## NaSr2TlCl6 (R3)
r2SCAN results
m_h* (harmonic average over directions): 8.864 m_0

## strontium cadmium oxide Sr5CdO6 (C2/m, no. 12)
PBEsol results
remark: doubtful
m_h* (harmonic average over directions): 1.484 m_0